Within r²SCAN with spin–orbit coupling, electrons in CsAlN4H8 (P4/n) is found to have a peak thermoelectric power factor per relaxation time at 300 K of 2.7 ×10¹⁰ W/(m K² s), a peak thermoelectric power factor per relaxation time at 600 K of 7.3 ×10¹⁰ W/(m K² s) and a peak thermoelectric power factor per relaxation time at 900 K of 13 ×10¹⁰ W/(m K² s). Within HSE06 with spin–orbit coupling, electrons in GaCd2AgSe4 (Pm) is found to have a (S²σ/τ)_max at T = 300 K subject to abs(S) ≥ 100 μV/K of 1.5 ×10¹⁰ W/(m K² s). Electrons in ReLa2O5 (I4/m) was studied in r²SCAN with spin–orbit coupling (remark: The undoped crystal's own electrons and holes change the coefficient by 10 μV/K or more up to 10¹⁹ per cm³ at 900 K, and the second set's often at heavier doping and lower temperature too. Those values, of which some even have their sign reversed, hang on the gap, and on giving electrons and holes the same relaxation time. r2SCAN usually makes a gap too narrow. HSE06 gives these bands a gap of 1.98 eV), where its peak thermoelectric power factor per relaxation time at 300 K equals 8.4 ×10¹⁰ W/(m K² s), its peak thermoelectric power factor per relaxation time at 600 K equals 7.2 ×10¹⁰ W/(m K² s) and its peak thermoelectric power factor per relaxation time at 900 K equals 7.6 ×10¹⁰ W/(m K² s). Within HSE06 with spin–orbit coupling, electrons in Tl2O (R-3m) is found to have a peak thermoelectric power factor per relaxation time at 300 K of 14 ×10¹⁰ W/(m K² s), a peak thermoelectric power factor per relaxation time at 600 K of 39 ×10¹⁰ W/(m K² s) and a peak thermoelectric power factor per relaxation time at 900 K of 70 ×10¹⁰ W/(m K² s). Holes in InCdSbS (R3m) was studied in HSE06 with spin–orbit coupling, where its peak thermoelectric power factor per relaxation time at 300 K equals 4.2 ×10¹⁰ W/(m K² s), its peak thermoelectric power factor per relaxation time at 600 K equals 9.2 ×10¹⁰ W/(m K² s) and its peak thermoelectric power factor per relaxation time at 900 K equals 14 ×10¹⁰ W/(m K² s). Electrons in Ag3AsS4 (P-43n) was studied in HSE06 with spin–orbit coupling, where its (S²σ/τ)_max at T = 300 K subject to abs(S) ≥ 100 μV/K equals 1.9 ×10¹⁰ W/(m K² s) and its (S²σ/τ)_max at T = 600 K subject to abs(S) ≥ 100 μV/K equals 5.3 ×10¹⁰ W/(m K² s). Within HSE06 with spin–orbit coupling, holes in GaVO4 (Cmcm) is found to have a (S²σ/τ)_max at T = 300 K subject to abs(S) ≥ 100 μV/K of 6.3 ×10¹⁰ W/(m K² s). Electrons in Y4N2Te2S (C2/m) was studied in r²SCAN with spin–orbit coupling (remark: The undoped crystal's own electrons and holes change the coefficient by 10 μV/K or more up to 10¹⁸ per cm³ at 900 K, and the second set's often at heavier doping and lower temperature too. Those values hang on the gap, and on giving electrons and holes the same relaxation time. r2SCAN usually makes a gap too narrow. HSE06 gives these bands a gap of 1.51 eV), where its peak thermoelectric power factor per relaxation time at 300 K equals 10 ×10¹⁰ W/(m K² s), its peak thermoelectric power factor per relaxation time at 600 K equals 21 ×10¹⁰ W/(m K² s) and its peak thermoelectric power factor per relaxation time at 900 K equals 28 ×10¹⁰ W/(m K² s).